Relaxed structures from a DFT study of interstitial Co in Ta2O5 (C2/c)

They can include metastable forms and reference structures, such as a clean host or a free molecule. Learned potentials proposed many of the starting structures, and made any amorphous part.

A periodic cell (CoO120Ta48, charge +5, atomic moments summing to 1.9 μB), relaxed in r2SCAN:
169
Lattice="-12.8228 0 -0.0563 -3.7247 7.3006 -10.7666 -3.7247 -7.3006 -10.7666" pbc="T T T"
O -17.836 -0.36 -20.939
O -7.78 0.51 -20.203
Ta -18.791 0.989 -20.046
O -10.553 -0.358 -19.515
O -13.064 0.271 -19.038
O -16.045 -0.225 -18.789
O -12.078 -2.088 -18.176
O -18.554 0.405 -18.194
Ta -10.223 -1.244 -17.552
Ta -16.589 1.291 -17.642
O -14.837 1.969 -17.564
O -8.462 -0.502 -17.487
Ta -13.049 1.222 -17.463
Ta -6.711 -1.253 -17.369
O -17.672 -2.075 -16.881
O -11.251 0.327 -16.857
O -17.669 2.796 -16.921
O -13.786 -0.268 -16.376
O -7.336 2.151 -16.36
O -7.393 -2.739 -16.301
O -16.611 0.31 -16.068
O -10.227 -2.174 -15.97
O -10.22 2.694 -16.03
O -12.761 -2.774 -15.493
O -6.331 -0.347 -15.473
O -12.725 2.066 -15.511
Ta -17.283 -1.153 -14.99
Ta -10.973 -3.659 -14.889
Ta -10.889 1.193 -14.914
O -15.518 2.898 -14.865
Ta -17.271 3.613 -14.922
O -9.185 -4.412 -14.799
O -15.546 -1.94 -14.819
Ta -13.784 -1.19 -14.793
O -9.113 0.489 -14.817
Ta -13.735 3.612 -14.799
Ta -7.458 -3.698 -14.727
Ta -7.348 1.217 -14.746
O -11.921 -0.364 -14.154
O -5.501 2.087 -14.162
O -11.91 4.513 -14.192
O -5.462 -2.773 -14.127
O -14.506 -4.616 -13.7
O -14.421 0.296 -13.667
O -14.441 5.126 -13.714
O -8.002 -2.177 -13.616
O -7.997 2.718 -13.641
O -17.318 -0.266 -13.379
O -17.31 4.602 -13.375
O -17.298 -5.157 -13.331
O -10.955 -2.723 -13.3
O -10.9 2.155 -13.342
O -13.459 -2.08 -12.847
O -7.006 0.344 -12.792
O -13.406 2.801 -12.828
O -6.995 5.232 -12.776
O -6.989 -4.512 -12.749
Ta -5.266 -3.599 -12.396
Ta -11.566 -6.149 -12.271
Ta -11.549 3.686 -12.264
Ta -14.293 -3.656 -12.196
Ta -11.58 -1.158 -12.243
Ta -5.153 1.241 -12.201
O -16.212 1.956 -12.183
Ta -5.149 6.104 -12.194
O -9.814 -5.368 -12.104
Ta -8.01 -1.184 -12.051
O -9.809 -0.517 -12.098
Ta -14.425 1.28 -12.102
Ta -8.005 3.662 -12.052
O -9.781 4.38 -12.144
Ta -14.441 6.046 -12.137
Ta -8.058 -6.101 -11.984
O -16.217 -3.048 -11.919
O -12.688 -4.55 -11.486
O -6.178 -2.112 -11.468
O -12.595 0.368 -11.501
O -6.171 2.775 -11.46
O -12.587 5.223 -11.497
O -15.107 -0.232 -10.977
O -15.101 4.59 -10.979
O -8.689 -2.71 -10.946
O -8.678 2.153 -10.945
O -8.65 7.024 -10.896
O -15.216 -5.065 -10.836
O -11.602 -7.038 -10.66
O -11.806 -2.182 -10.674
O -11.562 2.736 -10.662
O -5.119 0.241 -10.635
O -5.174 5.153 -10.619
O -4.937 -4.407 -10.466
O -7.574 -5.172 -10.107
Co -16.173 -3.692 -10.112
O -14.432 -2.843 -10.093
O -7.649 -0.364 -10.096
O -14.087 2.102 -10.132
O -7.675 4.512 -10.095
Ta -12.212 1.266 -9.576
Ta -12.225 6.029 -9.558
Ta -5.89 -6.173 -9.477
Ta -12.215 -3.692 -9.534
Ta -5.87 -1.189 -9.513
O -10.469 0.492 -9.46
Ta -5.827 3.631 -9.509
O -10.473 -4.369 -9.448
Ta -8.671 -3.626 -9.358
O -4.027 -2.046 -9.411
Ta -8.699 1.226 -9.354
O -4.054 2.934 -9.417
Ta -15.105 3.64 -9.397
O -10.467 5.329 -9.438
Ta -15.078 -1.005 -9.326
Ta -8.698 6.007 -9.321
O -13.355 -5.188 -8.801
O -6.845 -2.777 -8.787
O -13.286 -0.337 -8.822
O -6.851 2.082 -8.774
O -13.264 4.529 -8.805
O -3.069 -4.435 -8.424
O -9.361 -2.155 -8.279
O -9.37 2.709 -8.254
O -3.072 0.331 -8.204
O -2.934 5.172 -8.223
O -5.802 -5.136 -7.952
O -12.291 -2.697 -7.998
O -12.262 2.166 -7.968
O -5.82 -0.266 -7.942
O -5.845 4.586 -7.926
O -8.317 -4.523 -7.43
O -14.777 -2.064 -7.433
O -8.34 0.341 -7.42
O -14.775 2.789 -7.431
Ta -12.928 3.662 -6.851
Ta -6.509 -3.648 -6.831
Ta -12.923 -1.193 -6.835
O -11.142 -0.501 -6.777
Ta -6.537 1.253 -6.823
O -11.156 4.379 -6.759
O -4.714 -2.921 -6.749
Ta -9.372 -1.2 -6.69
O -4.753 1.97 -6.699
Ta -9.391 3.656 -6.665
Ta -2.991 1.3 -6.58
Ta -2.953 -3.542 -6.522
O -7.508 -2.092 -6.101
O -13.947 0.35 -6.113
O -7.544 2.782 -6.078
O -10.012 -2.729 -5.605
O -10.045 2.146 -5.57
O -3.625 -0.252 -5.514
O -12.922 -2.176 -5.288
O -6.521 0.268 -5.26
O -12.945 2.708 -5.268
O -9.022 -0.372 -4.75
O -2.624 -2.768 -4.727
O -2.633 2.1 -4.672
Ta -7.146 -1.265 -4.19
Ta -13.57 1.188 -4.177
O -5.383 -1.948 -4.053
O -11.822 0.457 -4.096
Ta -10.031 1.134 -4.028
Ta -3.629 -1.18 -3.922
O -1.788 -0.334 -3.371
O -8.247 2.08 -3.391
O -4.307 0.302 -2.83
O -7.176 -0.294 -2.586
O -9.711 0.336 -2.062
O -12.473 -0.496 -1.409
O -2.4 0.419 -0.675

A periodic cell (CoO120Ta48, charge -1), relaxed in r2SCAN:
169
Lattice="-12.8228 0 -0.0563 -3.7247 7.3006 -10.7666 -3.7247 -7.3006 -10.7666" pbc="T T T"
O -17.825 -0.328 -20.897
O -7.777 0.491 -20.146
O -10.595 -0.385 -19.54
O -13.096 0.256 -19.013
O -15.999 -0.257 -18.746
O -12.073 -2.099 -18.179
O -18.515 0.387 -18.21
Ta -10.249 -1.22 -17.586
Ta -16.652 1.25 -17.632
O -8.469 -0.505 -17.506
Ta -13.1 1.232 -17.45
O -14.876 1.946 -17.54
Ta -6.69 -1.196 -17.409
O -17.651 -2.061 -16.897
O -11.257 0.338 -16.862
O -17.674 2.8 -16.903
O -7.329 -2.699 -16.287
O -13.767 -0.274 -16.338
O -7.337 2.169 -16.323
O -16.66 0.299 -16.058
O -10.229 -2.18 -16.023
O -10.268 2.707 -16.026
O -12.74 -2.792 -15.496
O -6.339 -0.332 -15.477
O -12.762 2.076 -15.492
Ta -17.313 -1.226 -14.953
Ta -10.894 -3.708 -14.929
O -15.539 -1.928 -14.893
Ta -10.912 1.2 -14.918
Ta -17.32 3.633 -14.936
O -9.108 -4.382 -14.813
Ta -13.757 -1.248 -14.777
O -9.129 0.506 -14.836
O -15.548 2.918 -14.847
Ta -13.768 3.626 -14.762
Ta -7.342 -3.648 -14.695
Ta -7.353 1.212 -14.741
O -11.929 -0.347 -14.193
O -5.515 2.09 -14.156
O -11.928 4.519 -14.178
O -5.513 -2.737 -14.131
O -14.38 -4.614 -13.654
O -8.073 -2.139 -13.64
O -14.429 0.261 -13.646
O -8.021 2.721 -13.633
O -14.445 5.13 -13.641
O -10.914 -2.713 -13.366
O -17.316 -0.254 -13.387
O -17.322 4.592 -13.365
O -17.306 -5.093 -13.326
O -10.913 2.167 -13.347
O -7.004 -4.49 -12.753
O -13.407 -2.082 -12.829
O -7.027 0.366 -12.803
O -13.418 2.78 -12.809
O -7.004 5.214 -12.782
O -16.115 -2.874 -12.345
Ta -11.565 -6.068 -12.227
Ta -11.593 -1.213 -12.243
O -9.852 -0.442 -12.17
Ta -5.168 1.224 -12.198
O -16.214 1.936 -12.164
Ta -11.578 3.681 -12.249
Ta -5.17 6.101 -12.197
O -9.791 -5.364 -12.128
Ta -14.413 -3.627 -12.09
Ta -5.129 -3.512 -12.14
Ta -8.081 -1.161 -12.071
Ta -14.436 1.227 -12.08
O -9.799 4.38 -12.144
Ta -14.439 6.1 -12.079
Ta -8 -6.037 -12.034
Ta -8.024 3.666 -12.049
O -6.305 -2.024 -11.56
O -12.572 -4.537 -11.487
O -12.596 0.345 -11.488
O -6.18 2.774 -11.465
O -12.599 5.218 -11.489
O -15.13 -5.105 -10.952
O -15.099 -0.274 -10.967
O -8.741 -2.686 -10.941
O -8.691 2.163 -10.945
O -15.098 4.605 -10.944
O -8.695 7.034 -10.921
O -11.576 -7.038 -10.655
O -11.557 -2.168 -10.667
O -5.156 0.21 -10.668
O -11.569 2.72 -10.67
O -5.171 -4.72 -10.64
O -5.168 5.134 -10.626
O -14.039 -2.777 -10.154
O -7.685 -5.215 -10.083
O -7.714 -0.356 -10.126
O -14.085 2.094 -10.128
O -7.679 4.513 -10.103
Co -4.334 -3.29 -9.831
Ta -5.835 -1.345 -9.612
Ta -12.225 1.23 -9.557
Ta -5.853 -6.156 -9.481
Ta -12.243 -3.652 -9.535
O -10.468 0.499 -9.463
Ta -5.835 3.626 -9.515
Ta -12.247 6.066 -9.547
Ta -15.099 -6.102 -9.387
O -10.487 -4.395 -9.444
Ta -8.715 -3.659 -9.376
Ta -14.982 -1.188 -9.37
Ta -8.681 1.181 -9.375
O -4.055 2.93 -9.423
Ta -15.099 3.631 -9.377
O -10.485 5.347 -9.45
Ta -8.706 6.054 -9.368
O -3.975 -1.676 -9.084
O -13.298 -5.192 -8.799
O -13.204 -0.333 -8.791
O -6.851 2.079 -8.798
O -13.261 4.529 -8.806
O -6.96 -2.795 -8.74
O -3.029 -4.486 -8.303
O -15.648 0.372 -8.271
O -9.359 2.702 -8.268
O -9.425 -2.173 -8.241
O -2.95 5.149 -8.216
O -12.246 -2.686 -7.968
O -5.905 -0.31 -7.969
O -12.247 2.182 -7.978
O -5.874 -5.156 -7.924
O -5.838 4.585 -7.943
O -8.379 -4.527 -7.402
O -14.722 -2.072 -7.406
O -8.384 0.344 -7.427
O -14.745 2.829 -7.418
Ta -6.463 1.151 -6.892
Ta -6.535 -3.631 -6.839
Ta -12.907 -1.178 -6.813
O -4.717 1.924 -6.755
Ta -12.897 3.682 -6.845
O -11.115 4.36 -6.763
O -4.748 -2.942 -6.71
Ta -9.366 -1.199 -6.683
O -11.135 -0.474 -6.737
Ta -9.333 3.626 -6.679
Ta -2.955 -3.609 -6.646
Ta -2.921 1.263 -6.632
O -7.542 -2.09 -6.089
O -13.913 0.361 -6.093
O -7.517 2.753 -6.1
O -10.047 -2.708 -5.556
O -10.036 2.14 -5.568
O -3.606 -0.257 -5.533
O -12.899 -2.162 -5.26
O -6.508 0.256 -5.266
O -12.912 2.724 -5.272
O -2.607 -2.766 -4.703
O -9.017 -0.361 -4.721
O -2.594 2.107 -4.67
Ta -7.174 -1.224 -4.153
O -5.392 -1.929 -4.051
O -11.821 0.501 -4.057
Ta -13.592 1.251 -4.111
Ta -3.622 -1.21 -3.959
Ta -10.041 1.182 -3.993
O -1.779 -0.329 -3.359
O -8.175 2.058 -3.41
O -4.282 0.286 -2.838
O -7.177 -0.285 -2.568
O -9.689 0.333 -2.038
O -12.492 -0.491 -1.389
O -2.469 0.327 -0.677

A periodic cell (CoO120Ta48, charge +2, atomic moments summing to 2.9 μB), relaxed in r2SCAN with forces of up to 0.12 eV/Å left:
169
Lattice="-12.8228 0 -0.0563 -3.7247 7.3006 -10.7666 -3.7247 -7.3006 -10.7666" pbc="T T T"
O -17.802 -0.354 -20.891
O -7.795 0.51 -20.193
O -10.588 -0.356 -19.532
O -13.11 0.286 -19.013
O -15.966 -0.263 -18.763
O -12.079 -2.08 -18.169
O -18.471 0.347 -18.217
Ta -10.197 -1.186 -17.595
Ta -16.637 1.232 -17.628
O -8.434 -0.486 -17.511
O -14.85 1.934 -17.536
Ta -6.654 -1.203 -17.425
Ta -13.073 1.259 -17.386
O -17.657 -2.097 -16.888
O -11.235 0.345 -16.859
O -17.648 2.778 -16.891
O -7.354 -2.704 -16.316
O -13.745 -0.273 -16.324
O -7.333 2.152 -16.318
O -16.637 0.259 -16.065
O -10.216 -2.16 -16.025
O -10.221 2.701 -16.004
O -12.741 -2.786 -15.492
O -6.32 -0.357 -15.475
O -12.735 2.083 -15.488
Ta -17.297 3.621 -14.953
Ta -10.891 -3.646 -14.923
Ta -17.305 -1.241 -14.942
Ta -10.882 1.183 -14.895
O -9.127 -4.377 -14.797
O -15.531 -1.949 -14.844
Ta -13.76 -1.238 -14.751
O -9.112 0.477 -14.824
Ta -7.335 1.187 -14.751
O -15.527 2.919 -14.85
Ta -7.354 -3.648 -14.743
Ta -13.755 3.64 -14.745
O -11.91 -0.354 -14.172
O -5.5 2.084 -14.156
O -11.917 4.518 -14.17
O -5.507 -2.786 -14.14
O -14.429 -4.603 -13.644
O -8.009 -2.152 -13.621
O -14.419 0.268 -13.642
O -8.019 2.695 -13.643
O -14.434 5.135 -13.636
O -17.309 -0.27 -13.375
O -17.318 4.587 -13.371
O -17.336 -5.141 -13.35
O -10.904 -2.71 -13.338
O -10.896 2.156 -13.333
O -7.019 -4.517 -12.784
O -13.411 -2.09 -12.805
O -6.991 0.358 -12.791
O -13.406 2.78 -12.807
O -7.011 5.204 -12.782
Ta -11.629 -6.048 -12.324
Ta -5.154 -3.612 -12.195
Ta -11.564 -1.194 -12.226
Ta -5.143 1.247 -12.219
O -16.195 1.947 -12.169
Ta -11.565 3.664 -12.224
Ta -5.16 6.066 -12.207
Ta -7.936 -6.079 -12.094
Ta -14.425 -3.631 -12.074
O -16.206 -2.926 -12.147
Ta -8.007 -1.171 -12.061
O -9.791 -0.487 -12.142
Ta -14.419 1.232 -12.072
Ta -8.02 3.637 -12.072
O -9.788 4.368 -12.134
Ta -14.448 6.081 -12.055
O -9.809 -5.435 -12.027
O -12.582 -4.518 -11.497
O -6.176 -2.073 -11.464
O -12.583 0.345 -11.486
O -6.172 2.778 -11.467
O -12.586 5.219 -11.486
O -15.093 -5.138 -10.963
O -15.095 -0.27 -10.955
O -8.679 -2.682 -10.939
O -8.684 2.155 -10.935
O -15.097 4.582 -10.949
O -8.735 7.064 -10.837
O -11.575 -7.017 -10.655
O -11.558 -2.16 -10.651
O -5.231 -4.6 -10.632
O -5.147 0.287 -10.634
O -11.575 2.708 -10.649
O -5.174 5.125 -10.625
O -7.759 -5.225 -10.051
O -14.076 -2.78 -10.117
O -7.666 -0.338 -10.099
O -14.08 2.081 -10.12
O -7.675 4.493 -10.107
Co -9.952 -6.167 -9.962
Ta -5.849 -6.097 -9.495
Ta -12.28 -3.622 -9.533
Ta -5.805 -1.192 -9.529
Ta -12.238 1.198 -9.538
Ta -5.812 3.603 -9.512
Ta -12.279 6.018 -9.534
Ta -15.106 -6.099 -9.392
O -10.448 -4.359 -9.43
O -4.051 -1.939 -9.423
Ta -15.103 -1.216 -9.377
O -10.463 0.494 -9.444
Ta -8.69 1.199 -9.358
O -4.05 2.895 -9.414
Ta -15.103 3.607 -9.377
O -10.467 5.366 -9.44
Ta -8.624 -3.532 -9.323
Ta -8.652 5.938 -9.299
O -13.247 -5.207 -8.815
O -6.841 -2.764 -8.774
O -13.261 -0.345 -8.798
O -6.848 2.085 -8.775
O -13.259 4.501 -8.795
O -2.939 -4.595 -8.23
O -9.394 -2.118 -8.239
O -2.954 0.273 -8.211
O -9.351 2.714 -8.243
O -2.94 5.13 -8.225
O -12.24 -2.69 -7.96
O -12.247 2.156 -7.961
O -5.848 4.598 -7.955
O -5.848 -5.133 -7.934
O -5.833 -0.262 -7.942
O -8.347 -4.502 -7.388
O -14.751 -2.085 -7.437
O -8.348 0.352 -7.403
O -14.759 2.774 -7.432
Ta -6.501 -3.633 -6.796
Ta -12.93 -1.182 -6.843
Ta -6.509 1.234 -6.819
Ta -12.915 3.645 -6.836
O -11.143 4.367 -6.756
Ta -2.948 -3.636 -6.657
O -4.722 -2.93 -6.735
O -11.149 -0.476 -6.743
O -4.735 1.946 -6.726
Ta -9.377 3.645 -6.652
Ta -9.378 -1.167 -6.638
Ta -2.964 1.236 -6.636
O -7.524 -2.083 -6.088
O -13.945 0.351 -6.106
O -7.527 2.78 -6.085
O -10.028 -2.699 -5.552
O -10.053 2.147 -5.564
O -3.624 -0.278 -5.529
O -12.922 -2.161 -5.282
O -6.513 0.267 -5.251
O -12.919 2.697 -5.262
O -2.604 -2.794 -4.705
O -9.027 -0.343 -4.716
O -2.615 2.088 -4.69
Ta -13.616 1.199 -4.155
O -5.4 -1.96 -4.056
Ta -7.167 -1.248 -4.148
O -11.838 0.477 -4.071
Ta -3.617 -1.269 -3.979
Ta -10.08 1.185 -3.992
O -1.804 -0.353 -3.368
O -8.195 2.083 -3.408
O -4.317 0.254 -2.861
O -7.177 -0.278 -2.575
O -9.697 0.341 -2.041
O -12.494 -0.503 -1.386
O -2.495 0.333 -0.693

A periodic cell (CoO50Ta20, charge +4, atomic moments summing to 1 μB), relaxed in r2SCAN with forces of up to 0.40 eV/Å left:
71
Lattice="6.4114 -7.3006 0.0282 -7.7548 -2.4335 5.341 -5.068 -7.3006 -5.3974" pbc="T T T"
Ta -0.721 -13.401 -4.04
Ta -3.588 -10.968 -3.987
O -5.36 -6.801 -3.997
Ta -3.636 -6.005 -3.965
O -1.762 -14.941 -3.363
O -1.76 -10.062 -3.367
O -4.251 -9.41 -2.894
O 2.156 -11.864 -2.765
O -0.734 -12.409 -2.495
O -7.186 -10.013 -2.496
O -0.696 -7.613 -2.522
O -3.264 -11.78 -2
O 3.141 -9.344 -1.968
O -3.284 -6.843 -1.752
Ta -1.135 -6.021 -1.672
Ta -1.441 -10.887 -1.453
O -6.077 -12.619 -1.394
Ta -7.852 -8.454 -1.408
O -6.078 -7.767 -1.361
Ta -4.305 -13.32 -1.323
O 0.348 -10.208 -1.298
Ta -4.345 -8.557 -1.295
O 0.495 -5.266 -1.307
Ta 2.117 -10.815 -1.234
Ta 2.232 -6.159 -1.157
O -2.48 -14.215 -0.683
O -8.839 -11.815 -0.728
O -2.444 -9.325 -0.67
O -2.384 -4.533 -0.706
O 4.018 -6.936 -0.646
O -4.982 -14.822 -0.156
O -4.962 -9.991 -0.158
O 1.474 -2.679 -0.151
O 1.449 -7.592 -0.138
O -4.803 -5.237 -0.114
Co -3.184 -6.06 0.001
O -7.798 -14.332 0.134
O -1.565 -6.88 0.118
O -1.408 -11.826 0.171
O -7.844 -9.439 0.157
O -1.407 -2.127 0.167
O -3.975 -12.484 0.678
O -10.354 -10.037 0.677
O -3.982 -7.587 0.708
O 2.522 -5.204 0.718
O -3.924 -2.793 0.676
Ta -8.485 -11.005 1.155
Ta -8.597 -5.959 1.161
O -6.73 -11.694 1.334
O -0.307 -9.21 1.334
Ta -2.077 -8.606 1.27
O -6.86 -6.85 1.31
Ta -2.027 -3.56 1.3
Ta -4.992 -10.931 1.434
O -0.293 -4.352 1.364
Ta 1.481 -8.53 1.485
Ta -5.229 -6.093 1.679
O -3.086 -5.275 1.755
O -3.098 -10.077 2.002
O -9.498 -7.649 1.987
O -5.592 -9.418 2.527
O 0.778 -7.01 2.53
O -5.673 -4.503 2.528
O -2.116 -7.554 2.797
O -8.531 -5.137 2.821
O -4.625 -6.902 3.359
O -4.61 -2.057 3.373
Ta -2.721 -10.926 3.942
O -0.983 -10.161 4.04
Ta -2.734 -6.112 3.973
Ta -5.64 -3.544 4.196

A periodic cell (CoO50Ta20, charge -1), relaxed in r2SCAN with forces of up to 0.13 eV/Å left:
71
Lattice="6.4114 -7.3006 0.0282 -7.7548 -2.4335 5.341 -5.068 -7.3006 -5.3974" pbc="T T T"
Ta -0.741 -13.438 -4.112
Ta -3.662 -11.097 -3.965
O -5.37 -6.857 -4.021
Ta -3.611 -6.135 -3.911
O -1.805 -10.099 -3.357
O -1.815 -14.939 -3.325
O 2.089 -11.91 -2.81
O -4.353 -9.556 -2.822
O -0.747 -12.456 -2.533
O -7.217 -9.992 -2.54
O -0.769 -7.568 -2.498
O -3.287 -11.865 -2.02
O -3.271 -6.974 -1.992
O 3.136 -9.396 -1.939
O 0.343 -5.101 -1.883
Ta -1.443 -10.967 -1.437
Ta -7.85 -8.479 -1.396
O -6.07 -7.823 -1.361
Ta -1.33 -5.985 -1.42
O -6.083 -12.633 -1.331
Ta 2.1 -10.941 -1.254
O 0.321 -10.226 -1.324
Ta -4.278 -8.538 -1.303
Ta 1.958 -5.906 -1.152
Ta -4.327 -13.334 -1.137
O -2.466 -14.254 -0.655
O -8.876 -11.845 -0.676
O -2.471 -9.415 -0.683
O -2.452 -4.502 -0.693
O 3.953 -6.962 -0.629
O -4.962 -14.894 -0.125
O -4.977 -9.984 -0.1
O -4.93 -5.11 -0.14
O 1.422 -2.771 -0.122
O 1.359 -7.461 -0.02
O -7.722 -14.364 0.12
O -7.877 -9.479 0.149
O -1.478 -11.894 0.15
O -1.472 -7.075 0.179
O -1.448 -2.151 0.179
O -3.962 -12.497 0.721
O -10.372 -10.115 0.675
O -3.964 -7.66 0.692
Co 0.162 -6.042 0.668
O 2.695 -5.158 0.661
O -3.997 -2.739 0.69
O -6.715 -6.756 1.148
Ta -8.54 -10.998 1.282
Ta -2.135 -8.551 1.264
Ta -8.509 -6.099 1.286
Ta -2.221 -3.61 1.276
O -6.761 -11.681 1.364
O -0.345 -9.272 1.394
Ta -4.955 -6.119 1.417
O -0.466 -4.444 1.363
Ta -5.015 -10.884 1.508
Ta 1.399 -8.533 1.559
O -3.152 -10.073 2.036
O -9.57 -7.632 1.966
O -3.144 -5.197 2.009
O 0.709 -6.996 2.621
O -5.655 -4.612 2.552
O -5.684 -9.486 2.654
O -2.118 -7.566 2.834
O -8.516 -5.08 2.804
O -4.624 -6.926 3.365
O -4.651 -2.094 3.39
Ta -2.798 -10.897 3.985
Ta -2.784 -6.097 3.974
O -1.001 -10.236 4.083
Ta -5.655 -3.69 4.141

A periodic cell (CoO50Ta20, charge -1), relaxed in r2SCAN with forces of up to 0.14 eV/Å left:
71
Lattice="6.4114 -7.3006 0.0282 -7.7548 -2.4335 5.341 -5.068 -7.3006 -5.3974" pbc="T T T"
Ta -0.789 -13.403 -4.117
Ta -3.662 -10.97 -3.992
O -5.415 -6.791 -4.042
Ta -3.642 -6.085 -3.97
O -1.78 -14.967 -3.408
O -1.819 -10.067 -3.417
O -4.355 -9.456 -2.895
O 2.154 -11.907 -2.806
O -7.153 -10.001 -2.57
O -0.783 -7.582 -2.592
O -0.806 -12.445 -2.543
O -3.329 -11.8 -2.026
O 3.126 -9.374 -1.999
O -3.295 -6.959 -2.038
Ta -1.517 -10.89 -1.515
O 0.358 -10.254 -1.476
Ta -7.878 -8.483 -1.484
Ta -1.439 -6.085 -1.466
O -6.102 -12.65 -1.387
O -6.124 -7.738 -1.393
O 0.32 -5.358 -1.359
Ta -4.332 -13.358 -1.297
Ta -4.357 -8.474 -1.328
Ta 2.153 -10.902 -1.234
Ta 2.091 -6.083 -1.243
O -2.611 -9.369 -0.785
O -2.467 -14.229 -0.709
O -8.884 -11.831 -0.746
O 3.941 -6.961 -0.675
O -2.454 -4.564 -0.704
O -4.983 -14.864 -0.181
O -5.032 -9.973 -0.177
O 1.441 -2.729 -0.168
O 1.417 -7.549 -0.135
O -5.013 -5.101 -0.145
O -7.874 -14.352 0.091
O -7.86 -9.447 0.093
O -1.394 -7.102 0.087
O -1.435 -2.196 0.116
O -1.474 -11.843 0.166
Co -0.183 -10.276 0.382
O -10.37 -10.072 0.629
O -3.97 -7.639 0.627
O -3.98 -12.505 0.656
O 2.444 -5.213 0.694
O -3.866 -2.793 0.668
Ta -2.074 -8.633 1.126
Ta -8.526 -10.975 1.163
Ta -8.533 -6.085 1.205
O -6.756 -11.677 1.289
O -6.76 -6.801 1.298
O -0.341 -4.412 1.315
Ta -2.119 -3.671 1.267
Ta -4.985 -10.95 1.381
Ta 1.398 -8.554 1.434
Ta -4.97 -6.133 1.392
O -0.381 -9.277 1.903
O -9.533 -7.649 1.942
O -3.145 -10.092 1.968
O -3.159 -5.205 1.976
O -5.657 -9.471 2.518
O 0.761 -6.998 2.533
O -5.666 -4.592 2.505
O -2.158 -7.557 2.747
O -8.533 -5.126 2.78
O -4.668 -6.956 3.339
O -4.593 -2.094 3.355
Ta -2.781 -10.93 3.939
Ta -2.774 -6.151 3.869
Ta -5.63 -3.64 4.082
O -7.43 -2.968 4.129

A periodic cell (CoO50Ta20, charge -1), relaxed in r2SCAN with forces of up to 0.22 eV/Å left:
71
Lattice="6.4114 -7.3006 0.0282 -7.7548 -2.4335 5.341 -5.068 -7.3006 -5.3974" pbc="T T T"
Ta -0.791 -13.438 -4.112
Ta -3.618 -10.986 -3.974
O -5.41 -6.823 -4.033
Ta -3.65 -6.091 -3.909
O -1.793 -14.978 -3.385
O -1.823 -10.079 -3.394
O 2.047 -11.782 -2.883
O -4.306 -9.48 -2.843
O -0.765 -12.435 -2.555
O -7.171 -10.006 -2.578
O -0.822 -7.562 -2.548
O -3.255 -11.81 -2.03
O 3.156 -9.406 -1.998
O -3.317 -6.936 -2.014
O -6.049 -12.59 -1.48
Ta -7.849 -8.506 -1.466
Ta -1.412 -10.945 -1.429
Ta -1.441 -6.062 -1.42
O 0.337 -5.376 -1.351
Ta -4.264 -13.31 -1.252
O 0.344 -10.191 -1.346
Ta -4.302 -8.546 -1.26
O -6.069 -7.818 -1.348
Ta 2.118 -6.104 -1.281
Ta 2.1 -10.912 -1.19
O -2.44 -14.27 -0.705
O -8.888 -11.822 -0.75
O -2.457 -9.407 -0.69
O 3.953 -6.97 -0.679
O -2.44 -4.51 -0.697
O -4.968 -10.063 -0.168
O -4.941 -5.155 -0.18
O -5.021 -14.812 -0.139
O 1.443 -7.574 -0.125
O 1.437 -2.704 -0.142
O -7.886 -14.373 0.129
O -1.32 -11.928 0.118
O -7.88 -9.464 0.108
O -1.453 -7.042 0.136
O -1.437 -2.157 0.136
O -3.73 -12.485 0.628
O -10.419 -10.048 0.621
Co -6.22 -13.304 0.66
O -3.946 -7.671 0.673
O 2.447 -5.233 0.696
O -3.95 -2.784 0.691
Ta -8.622 -10.935 1.208
Ta -8.478 -6.113 1.227
Ta -2.105 -3.663 1.248
O -6.855 -11.672 1.338
O -0.347 -9.261 1.34
Ta -2.125 -8.557 1.26
O -6.701 -6.859 1.302
O -0.335 -4.378 1.325
Ta -4.976 -11.063 1.397
Ta -4.957 -6.118 1.41
Ta 1.412 -8.52 1.461
O -3.128 -10.099 1.983
O -9.564 -7.631 1.967
O -3.122 -5.21 1.988
O -5.673 -9.529 2.523
O -5.651 -4.617 2.505
O 0.78 -7.053 2.588
O -2.1 -7.57 2.826
O -8.474 -5.15 2.8
O -4.621 -6.976 3.349
O -4.627 -2.106 3.361
Ta -2.783 -10.947 3.917
Ta -2.771 -6.048 3.914
O -1.015 -10.211 4.01
Ta -5.662 -3.643 4.071

A periodic cell (CoO50Ta20, charge +5, net moment 2 μB), relaxed in HSE06 with forces of up to 0.20 eV/Å left:
71
Lattice="6.4114 -7.3006 0.0282 -7.7548 -2.4335 5.341 -5.068 -7.3006 -5.3974" pbc="T T T"
Ta -0.802 -13.439 -4.07
Ta -3.584 -10.883 -3.992
O -5.386 -6.766 -4.031
Ta -3.563 -6.365 -3.892
O -1.76 -10.077 -3.359
O -1.787 -14.92 -3.334
O 1.996 -11.74 -3.046
O -4.254 -9.419 -2.883
O -7.182 -10.022 -2.596
O -0.826 -7.534 -2.624
O -0.761 -12.42 -2.543
O -3.274 -11.823 -2.071
O 3.11 -9.389 -1.974
O -3.341 -6.912 -2.026
Ta -7.825 -8.58 -1.477
Ta -4.132 -13.362 -1.372
Ta -1.435 -10.929 -1.427
O -6.085 -7.837 -1.355
Ta -1.42 -6.047 -1.444
O 0.36 -10.279 -1.307
Ta -4.327 -8.553 -1.255
O 0.337 -5.364 -1.314
Ta 2.098 -6.068 -1.164
O -6.075 -12.82 -1.135
Ta 2.146 -10.809 -1.049
O -2.56 -14.311 -0.683
O -8.857 -11.858 -0.734
O -2.457 -9.386 -0.705
O 4.011 -6.902 -0.654
O -2.468 -4.507 -0.688
O -4.966 -10.031 -0.17
O -4.957 -5.176 -0.243
O 1.464 -2.725 -0.196
O 1.495 -7.556 -0.09
O -5.094 -14.798 -0.034
O -1.682 -11.937 0.113
O -7.842 -9.519 0.103
O -1.457 -7.015 0.117
O -1.436 -2.15 0.143
O -7.621 -14.164 0.238
Co -6.043 -13.449 0.622
O -10.35 -10.142 0.576
O -4.275 -12.604 0.705
O -3.959 -7.657 0.654
O 2.575 -5.155 0.665
O -3.967 -2.776 0.669
Ta -8.483 -11 1.201
Ta -2.086 -8.496 1.199
Ta -1.988 -3.659 1.219
O -6.692 -11.805 1.315
O -0.336 -9.251 1.298
O -6.8 -6.807 1.287
Ta -8.55 -6.123 1.253
Ta -5.026 -6.133 1.31
O -0.272 -4.376 1.386
Ta -4.915 -10.781 1.503
Ta 1.39 -8.53 1.482
O -3.142 -10.076 1.994
O -9.685 -7.617 1.993
O -3.07 -5.219 1.996
O -5.598 -4.631 2.434
O -5.725 -9.433 2.547
O 0.7 -7.029 2.52
O -2.101 -7.603 2.815
O -8.58 -5.121 2.769
O -4.605 -6.966 3.345
O -4.63 -2.101 3.319
Ta -2.893 -6.079 3.742
Ta -2.735 -10.901 3.951
O -0.967 -10.262 4.013
Ta -5.616 -3.699 4.001
